First-principles data

## Ga2 O6 Sr3 (I4/mmm), (101) face, 11.3 Å film
HSE06 hybrid DFT results
surface formation energy: 0.81 J m-2

## Cu1 P1 Sr1 (P-6m2), (11-20) face, 10.1 Å film
PET-OMat-S (machine-learned potential) results
surface formation energy: 0.88 J m-2

## Co1 Ru4 Ta2 Ti3 (P4mm), (110) face, 8.6 Å film
HISS results
remark: doubtful: it includes the strain energy of another functional's geometry
surface formation energy: 2.53 J m-2

## Ag3 Au8 In2 (Cmmm), (110) face, 21.0 Å film
r2SCAN meta-GGA results
surface formation energy: 0.80 J m-2

## Mn1 Pt2 Zr1 (I4/mmm), (100) face, 10.0 Å film
HSE06 hybrid DFT results
remark: doubtful: it includes the strain energy of another functional's geometry
surface formation energy: 1.70 J m-2

## Fe6Ge2P (P-62m), (10-10) surface, 21.8 Å film
MACE-MPA-0 (machine-learned potential) results
surface formation energy: 1.59 J m-2

## Bi1 Ca2 Pd2 (C2/c), (010) face, 5.6 Å film
r²SCAN+SOC results
surface formation energy: 0.76 J m-2

## Y2ZnAl (Fm-3m), (110) surface, 10.0 Å film
mBEEF results
remark: doubtful: it includes the strain energy of another functional's geometry
surface formation energy: 1.12 J m-2

## Ag2 Al1 In1 Sc4 (R-3m), (10-10) face, 4.2 Å film
PET-OMat-S (machine-learned potential) results
surface formation energy: 1.21 J m-2

## ZrCoZn (P-62m), (10-10) surface, 5.9 Å film
rVV10 results
remark: doubtful: it includes the strain energy of another functional's geometry
surface formation energy: 2.11 J m-2

## Cr1 Ir1 (P-6m2), (11-20) face, 6.6 Å film
HSE06 hybrid DFT results
remark: doubtful: it includes the strain energy of another functional's geometry
surface formation energy: 3.14 J m-2

## Hf2 Ir1 (I4/mmm), (100) face, 4.9 Å film
DFT (PBEsol) results
surface formation energy: 2.71 J m-2

## Cs3H2F (I4/mmm), (110) surface, 9.2 Å film
HSE06 hybrid DFT results
surface formation energy: 0.09 J m-2

## As1 Cr2 (P4/nmm), (001) face, 18.7 Å film
DFT (PBEsol) results
remark: doubtful
surface formation energy: 1.14 J m-2

## Mg1 O4 Zn3 (Cmcm), (100) face, 7.8 Å film
rigid-ion Morse (force field) results
surface formation energy: 2.92 J m-2

## Br2 Cu1 Li4 N1 (Immm), (100) face, 9.1 Å film
r2SCAN meta-GGA results
surface formation energy: 0.82 J m-2

## Ag1 As3 Sn2 (Cc), (010) face, 6.4 Å film
DFT (PBEsol) results
surface formation energy: 0.56 J m-2

## Ga1 P1 Sb1 Sr2 (P21/m), (100) face, 13.9 Å film
HSE06 hybrid DFT results
remark: doubtful: it includes the strain energy of another functional's geometry
surface formation energy: 0.31 J m-2

## La1 Rh9 Sc2 (C2/m), (100) face, 4.2 Å film
HSE06 hybrid DFT results
remark: doubtful: it includes the strain energy of another functional's geometry
surface formation energy: 1.97 J m-2

## Ag2 Al7 (P-31m), (11-20) face, 10.2 Å film
optB88-vdW results
remark: doubtful: it includes the strain energy of another functional's geometry
surface formation energy: 0.98 J m-2

## TiAu3Zn2 (P4/mmm), (110) surface, 10.8 Å film
DFT (PBEsol) results
surface formation energy: 1.28 J m-2

## Mo1 Pd12 (Im-3), (001) face, 3.7 Å film
r2SCAN meta-GGA results
surface formation energy: 1.87 J m-2

## Ca1 Mg5 P4 (P-3m1), (11-20) face, 4.2 Å film
r2SCAN meta-GGA results
surface formation energy: 0.89 J m-2

## Mo2 Ru1 Te4 (P-1), (010) face, 13.9 Å film
DFT (PBEsol) results
surface formation energy: 0.32 J m-2

## Mg4RhNi (I422), (100) surface, 9.3 Å film
TM results
remark: doubtful: it includes the strain energy of another functional's geometry
surface formation energy: 1.64 J m-2

## At1 Ca1 H1 O1 (C2/m), (010) face, 10.4 Å film
r2SCAN meta-GGA results
surface formation energy: 0.34 J m-2

## Au3 V1 (P4/nmm), (100) face, 9.3 Å film
HSE06 hybrid DFT results
remark: doubtful: it includes the strain energy of another functional's geometry
surface formation energy: 1.07 J m-2

## Cd1 Sb2 (P-3m1), (0001) face, 16.4 Å film
PET-MAD-S 1.6 (machine-learned potential) results
surface formation energy: 0.92 J m-2

## Hf6 Sn2 Zn1 (P-62m), (10-10) face, 13.2 Å film
HSE06 hybrid DFT results
remark: doubtful: it includes the strain energy of another functional's geometry
surface formation energy: 1.98 J m-2

## Hf1 Mo1 N2 (Pnma), (100) face, 13.6 Å film
BLYP results
remark: doubtful: it includes the strain energy of another functional's geometry
surface formation energy: 2.49 J m-2

## Al1 Mo1 Ta1 Ti1 (P4mm), (110) face, 9.2 Å film
r2SCAN meta-GGA results
surface formation energy: 2.33 J m-2

## Hf1 Li2 Na2 O4 (C2/m), (001) face, 6.1 Å film
SevenNet-l3i5+D3(BJ) (machine-learned potential) results
surface formation energy: 0.77 J m-2